Relaxed structures from a DFT study of interstitial Be at the Sb core of the 90° Shockley partial in GaSb (F-43m)

They can include metastable forms and reference structures, such as a clean host or a free molecule. Learned potentials proposed many of the starting structures, and made any amorphous part.

The defect in the dipole's cell (BeGa288Sb288, charge +1), relaxed in r2SCAN:
577
Lattice="21.2393 -21.3152 0.0118 23.7565 21.3152 -0.032 0 0 17.3492" pbc="T T T"
Sb 22.13 -18.209 0.02
Ga 24.606 -17.315 0.017
Sb 24.488 -14.66 0.011
Sb 16.992 -14.624 0.011
Ga 19.5 -13.741 0.016
Ga 26.954 -13.732 0.003
Sb 11.884 -11.104 0.02
Sb 19.448 -11.08 0.011
Sb 26.905 -11.095 -0.001
Ga 21.956 -10.203 0.006
Sb 21.977 -7.543 0.006
Ga 31.868 -6.774 0.01
Ga 24.482 -6.658 0
Ga 9.306 -6.628 0.018
Ga 16.979 -6.645 0
Sb 31.918 -4.152 -0.004
Sb 9.215 -3.961 0.022
Sb 17.097 -3.983 -0.005
Sb 24.592 -3.997 0
Sb 39.167 -4.024 0.026
Ga 4.154 -3.109 0.022
Ga 19.645 -3.105 -0.001
Sb 19.998 -0.456 -0.001
Sb 41.362 -0.452 -0.006
Ga 1.247 0.449 0.043
Ga 38.86 0.446 0.005
Sb 22.857 3.108 -0.005
Sb 38.39 3.09 -0.016
Sb 15.523 3.236 0
Ga 33.119 3.827 0.025
Ga 25.385 4.008 -0.009
Ga 40.883 4.034 -0.01
Ga 17.998 4.065 -0.001
Sb 33.121 6.544 0.017
Sb 18.069 6.699 0.003
Sb 25.504 6.666 -0.005
Ga 28.029 7.537 -0.003
Ga 35.635 7.514 -0.011
Ga 20.552 7.577 -0.005
Sb 20.573 10.226 0.001
Sb 28.068 10.202 -0.003
Ga 15.603 11.073 0.021
Ga 23.062 11.114 -0.007
Ga 30.588 11.08 0.008
Sb 23.022 13.771 -0.006
Sb 30.56 13.754 -0.004
Ga 18.029 14.636 0.008
Ga 25.518 14.654 -0.009
Sb 25.412 17.313 -0.012
Ga 20.39 18.2 0
Ga 34.368 -3.22 0.094
Sb 33.931 -0.627 0.103
Sb 3.786 -0.451 0.104
Ga 8.604 0.429 0.084
Sb 15.566 13.716 0.058
Ga 14.946 0.677 0.337
Ga 12.659 0.664 1.342
Be 35.458 0.479 1.649
Sb 13.225 -3.864 2.007
Sb 11.883 3.155 2.027
Sb 30.631 -11.097 2.143
Ga 13.171 -6.554 2.097
Ga 15.851 -3.046 2.143
Sb 30.896 -0.545 2.14
Ga 26.239 0.458 2.101
Sb 26.638 3.1 2.15
Ga 29.218 3.947 2.149
Ga 7.042 4.054 2.125
Ga 14.294 4.149 2.133
Ga 9.425 7.59 2.1
Sb 18.405 -18.185 2.189
Ga 20.894 -17.291 2.19
Sb 20.761 -14.638 2.182
Sb 28.196 -14.623 2.155
Ga 15.693 -13.778 2.185
Ga 23.252 -13.758 2.177
Sb 15.66 -11.094 2.173
Sb 23.197 -11.103 2.173
Ga 33.133 -10.279 2.16
Ga 10.625 -10.173 2.192
Ga 18.184 -10.2 2.182
Ga 25.685 -10.212 2.173
Sb 33.112 -7.654 2.16
Sb 25.694 -7.562 2.17
Sb 10.635 -7.474 2.181
Sb 18.208 -7.529 2.187
Ga 20.735 -6.655 2.177
Ga 28.186 -6.696 2.16
Ga 35.564 -6.716 2.24
Sb 5.46 -3.976 2.199
Sb 20.852 -3.991 2.184
Sb 28.26 -4.042 2.159
Ga 30.76 -3.224 2.16
Ga 23.377 -3.094 2.167
Ga 37.936 -3.1 2.188
Ga 7.967 -3.028 2.233
Sb 16.404 -0.429 2.243
Sb 23.696 -0.442 2.157
Sb 37.594 -0.448 2.156
Ga 18.893 0.453 2.199
Ga 42.542 0.479 2.16
Sb 34.478 2.85 2.18
Sb 4.605 3.099 2.176
Sb 19.151 3.109 2.17
Ga 37.094 3.915 2.181
Ga 21.647 4.008 2.165
Sb 29.304 6.624 2.156
Sb 36.917 6.6 2.158
Sb 21.764 6.666 2.164
Sb 14.355 6.76 2.167
Ga 31.855 7.47 2.183
Ga 16.848 7.574 2.17
Ga 24.264 7.564 2.162
Sb 16.851 10.21 2.18
Sb 24.306 10.224 2.163
Sb 31.878 10.173 2.171
Ga 19.327 11.106 2.167
Ga 26.813 11.111 2.161
Sb 19.284 13.756 2.167
Sb 26.79 13.775 2.162
Ga 21.763 14.647 2.163
Ga 29.3 14.672 2.167
Sb 21.651 17.3 2.159
Ga 24.126 18.195 2.154
Sb 23.798 20.856 2.166
Sb 35.511 -4.067 2.295
Ga 5.093 0.455 2.256
Sb 7.681 -0.363 2.419
Ga 33.334 0.253 2.678
Sb 12.668 -0.38 3.872
Ga 12.074 -2.977 4.228
Ga 10.681 4.105 4.227
Sb 24.487 -14.657 4.347
Ga 26.965 -13.771 4.339
Sb 19.453 -11.089 4.346
Sb 26.905 -11.126 4.336
Ga 29.387 -10.26 4.318
Ga 14.394 -10.164 4.332
Ga 21.959 -10.211 4.342
Sb 21.979 -7.553 4.341
Sb 29.37 -7.629 4.327
Sb 14.407 -7.469 4.305
Ga 31.87 -6.86 4.328
Ga 24.478 -6.661 4.338
Sb 31.851 -4.244 4.328
Sb 24.584 -4.006 4.333
Sb 39.198 -4.018 4.332
Ga 19.608 -3.083 4.349
Ga 27.086 -3.123 4.329
Sb 27.308 -0.466 4.325
Sb 41.36 -0.443 4.326
Ga 29.782 0.431 4.304
Ga 1.263 0.459 4.344
Ga 38.856 0.485 4.263
Sb 30.456 3.023 4.335
Sb 15.442 3.104 4.277
Sb 22.867 3.11 4.331
Sb 8.212 3.224 4.327
Ga 17.926 3.993 4.331
Ga 25.396 4.008 4.318
Ga 40.897 4.035 4.329
Sb 18.037 6.649 4.336
Sb 10.662 6.735 4.254
Sb 25.518 6.672 4.323
Ga 20.525 7.544 4.33
Ga 35.638 7.495 4.336
Ga 13.135 7.602 4.335
Ga 28.044 7.554 4.315
Sb 13.123 10.226 4.338
Sb 20.558 10.199 4.329
Sb 28.092 10.227 4.322
Ga 15.614 11.073 4.347
Ga 23.048 11.098 4.331
Ga 30.618 11.125 4.327
Sb 23.011 13.755 4.331
Sb 30.625 13.818 4.326
Ga 18.044 14.642 4.333
Ga 25.505 14.64 4.328
Sb 25.389 17.298 4.326
Ga 20.415 18.209 4.329
Sb 22.138 -18.203 4.36
Ga 24.615 -17.307 4.357
Sb 16.999 -14.629 4.352
Ga 19.505 -13.746 4.35
Sb 11.883 -11.118 4.353
Ga 16.951 -6.609 4.354
Ga 9.388 -6.508 4.358
Sb 17.037 -3.935 4.364
Sb 9.412 -3.796 4.362
Ga 4.122 -3.122 4.356
Sb 3.77 -0.461 4.36
Sb 19.969 -0.434 4.423
Ga 15.151 0.432 4.391
Ga 22.512 0.461 4.361
Sb 38.396 3.112 4.364
Ga 33.132 3.763 4.398
Sb 33.124 6.5 4.351
Sb 15.586 13.708 4.364
Ga 34.265 -3.31 4.512
Ga 8.793 0.657 4.69
Sb 33.771 -0.737 5.133
Ga 11.075 0.648 5.697
Sb 31.108 -0.69 6.29
Sb 37.73 -0.483 6.432
Sb 11.829 3.137 6.374
Ga 9.434 7.573 6.442
Sb 18.394 -18.196 6.539
Ga 20.885 -17.3 6.534
Sb 20.754 -14.645 6.525
Sb 28.193 -14.615 6.524
Ga 23.248 -13.765 6.52
Ga 15.718 -13.736 6.516
Sb 15.678 -11.068 6.498
Sb 23.192 -11.109 6.515
Sb 30.633 -11.105 6.485
Ga 33.12 -10.251 6.517
Ga 10.625 -10.178 6.519
Ga 18.198 -10.193 6.512
Ga 25.68 -10.222 6.503
Sb 25.687 -7.574 6.506
Sb 33.109 -7.625 6.522
Sb 10.633 -7.481 6.522
Sb 18.224 -7.531 6.506
Ga 20.745 -6.656 6.508
Ga 28.18 -6.721 6.5
Ga 13.166 -6.558 6.494
Sb 28.228 -4.079 6.504
Sb 5.433 -4.01 6.514
Sb 20.863 -3.997 6.504
Sb 13.212 -3.865 6.482
Ga 30.715 -3.29 6.483
Ga 7.928 -3.055 6.51
Ga 23.386 -3.1 6.505
Ga 37.974 -3.15 6.505
Sb 23.71 -0.449 6.522
Ga 26.207 0.483 6.511
Ga 42.577 0.471 6.485
Sb 4.604 3.112 6.517
Sb 19.125 3.099 6.505
Sb 26.624 3.119 6.492
Ga 14.312 4.007 6.463
Ga 21.636 3.996 6.495
Ga 29.187 3.995 6.478
Ga 37.078 4.003 6.535
Ga 7.052 4.064 6.524
Sb 14.336 6.657 6.483
Sb 21.758 6.659 6.499
Sb 29.288 6.657 6.489
Sb 36.964 6.664 6.506
Ga 16.818 7.544 6.5
Ga 24.263 7.55 6.492
Ga 31.84 7.489 6.496
Sb 16.839 10.189 6.512
Sb 24.301 10.21 6.497
Sb 31.873 10.185 6.491
Ga 19.322 11.082 6.495
Ga 26.809 11.091 6.492
Sb 19.289 13.732 6.488
Sb 26.778 13.754 6.494
Ga 21.765 14.645 6.5
Ga 29.285 14.643 6.489
Sb 21.66 17.301 6.497
Ga 24.136 18.203 6.5
Sb 23.858 20.87 6.506
Ga 35.597 -6.796 6.562
Sb 35.576 -4.165 6.613
Ga 15.803 -3.006 6.556
Sb 7.343 -0.438 6.618
Ga 4.865 0.45 6.567
Ga 18.663 0.458 6.583
Sb 34.562 3.046 6.611
Sb 16.064 -0.346 6.739
Ga 35.303 0.494 6.916
Sb 11.071 -0.415 8.208
Ga 30.085 0.447 8.547
Sb 14.441 -7.515 8.641
Ga 11.713 -3.009 8.555
Sb 27.51 -0.457 8.598
Ga 38.906 0.423 8.596
Sb 30.471 3.082 8.626
Ga 10.695 4.084 8.559
Sb 10.652 6.711 8.609
Ga 13.136 7.556 8.647
Sb 22.14 -18.207 8.704
Ga 24.614 -17.308 8.697
Sb 24.497 -14.651 8.688
Sb 16.983 -14.634 8.691
Ga 19.492 -13.747 8.693
Ga 26.963 -13.719 8.68
Sb 11.883 -11.098 8.695
Sb 19.445 -11.085 8.687
Sb 26.922 -11.078 8.675
Ga 14.406 -10.192 8.67
Ga 21.954 -10.205 8.682
Ga 29.414 -10.212 8.654
Sb 29.423 -7.567 8.667
Sb 21.977 -7.544 8.683
Ga 24.483 -6.657 8.677
Ga 31.916 -6.71 8.685
Ga 9.305 -6.627 8.69
Ga 16.977 -6.644 8.677
Sb 31.962 -4.061 8.682
Sb 39.208 -4.087 8.656
Sb 9.214 -3.961 8.696
Sb 17.095 -3.982 8.671
Sb 24.593 -3.995 8.678
Ga 4.156 -3.113 8.701
Ga 19.642 -3.103 8.677
Ga 27.101 -3.101 8.669
Sb 19.993 -0.453 8.68
Sb 41.4 -0.461 8.654
Ga 1.269 0.451 8.743
Ga 22.501 0.467 8.669
Sb 8.276 3.105 8.663
Sb 22.856 3.113 8.669
Sb 38.369 3.059 8.691
Sb 15.523 3.235 8.674
Ga 33.074 3.905 8.706
Ga 25.385 4.013 8.663
Ga 40.863 4.022 8.678
Ga 17.997 4.069 8.671
Sb 33.106 6.595 8.675
Sb 18.067 6.703 8.672
Sb 25.504 6.67 8.667
Ga 28.03 7.54 8.666
Ga 35.635 7.523 8.668
Ga 20.551 7.58 8.667
Sb 13.126 10.183 8.654
Sb 20.571 10.229 8.671
Sb 28.067 10.204 8.667
Ga 15.611 11.049 8.689
Ga 23.063 11.111 8.667
Ga 30.59 11.074 8.665
Sb 15.584 13.685 8.723
Sb 30.561 13.75 8.662
Sb 23.023 13.767 8.669
Ga 18.054 14.587 8.66
Ga 25.519 14.651 8.667
Sb 25.413 17.309 8.667
Ga 20.409 18.188 8.667
Ga 34.465 -3.265 8.824
Sb 3.8 -0.454 8.793
Ga 8.602 0.427 8.76
Ga 14.945 0.676 9.011
Sb 35.006 -0.689 9.321
Ga 12.658 0.662 10.016
Sb 37.611 -0.647 10.639
Sb 13.225 -3.86 10.681
Sb 11.883 3.153 10.701
Sb 28.195 -14.624 10.83
Sb 15.653 -11.104 10.848
Sb 23.202 -11.099 10.847
Sb 30.627 -11.102 10.819
Ga 33.127 -10.29 10.831
Ga 25.69 -10.204 10.846
Sb 33.11 -7.665 10.834
Sb 25.709 -7.552 10.843
Ga 28.202 -6.675 10.832
Ga 13.171 -6.549 10.771
Sb 28.293 -4.018 10.832
Ga 38.002 -3.262 10.844
Ga 23.377 -3.091 10.843
Ga 15.85 -3.043 10.818
Sb 31.079 -0.502 10.774
Sb 23.712 -0.44 10.83
Ga 26.264 0.461 10.78
Ga 42.517 0.47 10.844
Sb 19.151 3.115 10.844
Sb 26.635 3.106 10.822
Ga 36.944 3.86 10.838
Ga 21.648 4.015 10.841
Ga 29.208 3.962 10.829
Ga 7.044 4.053 10.801
Ga 14.294 4.146 10.807
Sb 29.3 6.637 10.829
Sb 36.893 6.569 10.829
Sb 21.763 6.673 10.84
Sb 14.356 6.756 10.841
Ga 9.423 7.586 10.774
Ga 16.85 7.568 10.845
Ga 24.266 7.564 10.838
Sb 24.305 10.224 10.84
Sb 31.872 10.197 10.841
Ga 19.33 11.099 10.845
Ga 26.814 11.108 10.837
Sb 19.285 13.746 10.848
Sb 26.789 13.772 10.839
Ga 21.763 14.639 10.84
Ga 29.302 14.663 10.841
Sb 21.65 17.293 10.837
Ga 24.124 18.192 10.834
Sb 18.402 -18.193 10.865
Ga 20.892 -17.292 10.867
Sb 20.759 -14.64 10.857
Ga 15.664 -13.792 10.857
Ga 23.252 -13.755 10.852
Ga 10.624 -10.163 10.865
Ga 18.176 -10.206 10.857
Sb 10.635 -7.467 10.855
Sb 18.206 -7.532 10.862
Ga 35.586 -6.823 10.93
Ga 20.732 -6.656 10.852
Sb 5.461 -3.983 10.877
Sb 20.853 -3.991 10.859
Ga 30.789 -3.162 10.851
Ga 7.967 -3.031 10.91
Sb 16.403 -0.426 10.919
Ga 5.099 0.453 10.942
Ga 18.89 0.459 10.877
Sb 34.293 3.008 10.918
Sb 4.609 3.096 10.854
Ga 31.842 7.505 10.856
Sb 16.854 10.201 10.857
Sb 23.783 20.852 10.852
Sb 35.563 -4.197 11.007
Sb 7.685 -0.366 11.099
Ga 33.534 0.446 11.18
Sb 12.668 -0.379 12.547
Ga 12.075 -2.977 12.903
Ga 29.887 0.421 12.931
Ga 38.651 0.449 12.947
Ga 10.682 4.101 12.901
Sb 10.66 6.73 12.927
Sb 22.141 -18.206 13.033
Ga 24.616 -17.306 13.031
Sb 24.487 -14.657 13.021
Sb 16.978 -14.648 13.02
Ga 19.489 -13.759 13.021
Ga 26.965 -13.769 13.013
Sb 11.885 -11.104 13.026
Sb 19.448 -11.098 13.018
Sb 26.906 -11.123 13.01
Ga 29.388 -10.254 12.992
Ga 14.395 -10.156 13.004
Ga 21.955 -10.214 13.014
Sb 21.982 -7.555 13.012
Sb 29.375 -7.621 13
Sb 14.409 -7.463 12.978
Ga 31.874 -6.846 12.999
Ga 24.482 -6.657 13.007
Ga 16.953 -6.605 13.028
Ga 9.389 -6.508 13.034
Sb 31.877 -4.229 12.996
Sb 39.203 -4.056 13.049
Sb 24.597 -4 13.003
Sb 17.039 -3.932 13.038
Sb 9.414 -3.797 13.038
Ga 4.119 -3.127 13.033
Ga 19.61 -3.08 13.022
Ga 27.1 -3.107 12.996
Sb 3.761 -0.465 13.038
Sb 27.383 -0.454 12.982
Sb 41.229 -0.462 12.952
Ga 1.249 0.453 13.024
Ga 22.521 0.462 13.031
Sb 30.439 3.048 13.018
Sb 15.443 3.105 12.953
Sb 22.869 3.112 13.006
Sb 38.333 3.098 12.994
Sb 8.213 3.22 13.002
Ga 17.927 3.995 13.008
Ga 25.399 4.007 12.998
Ga 40.856 4.007 12.987
Sb 18.038 6.651 13.015
Sb 25.519 6.671 13
Ga 20.525 7.549 13.01
Ga 35.635 7.513 13.002
Ga 13.133 7.596 13.008
Ga 28.045 7.555 12.997
Sb 13.119 10.217 13.009
Sb 20.555 10.205 13.015
Sb 28.092 10.228 13.001
Ga 15.617 11.038 13.034
Ga 23.047 11.097 13.01
Ga 30.618 11.126 13.01
Sb 23.007 13.755 13.012
Sb 30.625 13.818 13.005
Ga 18.045 14.611 13.027
Ga 25.503 14.638 13.006
Sb 25.385 17.295 13.005
Ga 20.404 18.201 13.002
Sb 19.974 -0.432 13.095
Ga 15.15 0.434 13.068
Ga 33.049 3.913 13.079
Sb 33.096 6.6 13.054
Sb 15.594 13.665 13.071
Ga 34.295 -3.282 13.153
Ga 8.797 0.655 13.367
Sb 33.809 -0.685 13.59
Ga 11.077 0.648 14.375
Sb 31.176 -0.68 14.954
Ga 42.482 0.458 15.134
Sb 11.831 3.138 15.05
Ga 14.313 4.009 15.138
Ga 9.432 7.57 15.114
Sb 18.38 -18.199 15.191
Ga 20.877 -17.305 15.197
Sb 20.748 -14.649 15.194
Sb 28.191 -14.618 15.197
Ga 23.243 -13.768 15.191
Ga 15.72 -13.731 15.186
Sb 15.68 -11.064 15.169
Sb 23.189 -11.11 15.187
Sb 30.628 -11.11 15.158
Ga 33.116 -10.258 15.186
Ga 10.626 -10.176 15.197
Ga 18.2 -10.191 15.183
Ga 25.678 -10.221 15.175
Sb 25.687 -7.57 15.177
Sb 33.096 -7.636 15.194
Sb 10.635 -7.479 15.199
Sb 18.227 -7.529 15.178
Ga 35.578 -6.79 15.237
Ga 20.748 -6.654 15.179
Ga 28.179 -6.709 15.169
Ga 13.167 -6.556 15.168
Sb 28.241 -4.063 15.169
Sb 5.434 -4.011 15.19
Sb 20.868 -3.995 15.174
Sb 13.214 -3.863 15.157
Ga 30.737 -3.284 15.155
Ga 37.935 -3.16 15.199
Ga 7.929 -3.056 15.186
Ga 23.393 -3.098 15.173
Ga 15.805 -3.005 15.23
Sb 37.658 -0.494 15.197
Sb 23.731 -0.449 15.184
Ga 4.866 0.449 15.237
Ga 26.236 0.474 15.164
Sb 4.604 3.11 15.19
Sb 19.127 3.099 15.181
Sb 26.625 3.115 15.175
Sb 34.544 3.094 15.217
Ga 21.637 3.995 15.171
Ga 29.184 3.993 15.164
Ga 37.064 4.018 15.185
Ga 7.052 4.063 15.198
Sb 14.335 6.659 15.159
Sb 21.759 6.657 15.175
Sb 29.289 6.657 15.175
Sb 36.966 6.677 15.17
Ga 16.819 7.54 15.184
Ga 24.264 7.549 15.17
Ga 31.833 7.513 15.213
Sb 16.839 10.184 15.206
Sb 24.302 10.209 15.174
Sb 31.869 10.201 15.189
Ga 19.318 11.089 15.185
Ga 26.811 11.09 15.171
Sb 19.28 13.742 15.196
Sb 26.778 13.754 15.17
Ga 29.286 14.642 15.167
Ga 21.756 14.651 15.179
Sb 21.646 17.31 15.18
Ga 24.124 18.205 15.174
Sb 23.796 20.867 15.161
Sb 35.536 -4.162 15.283
Sb 7.344 -0.439 15.293
Ga 18.666 0.458 15.256
Sb 16.066 -0.345 15.413
Ga 35.239 0.538 15.443
Sb 11.072 -0.415 16.884
Ga 11.715 -3.009 17.23
Ga 30.078 0.434 17.176
Ga 10.696 4.087 17.234
Ga 14.407 -10.195 17.342
Ga 29.394 -10.239 17.326
Sb 29.383 -7.604 17.339
Sb 14.442 -7.516 17.315
Ga 27.099 -3.102 17.335
Sb 27.496 -0.46 17.28
Ga 22.509 0.462 17.331
Sb 8.276 3.107 17.337
Sb 30.489 3.066 17.305
Sb 10.652 6.715 17.284
Ga 13.137 7.561 17.322
Sb 13.124 10.19 17.329
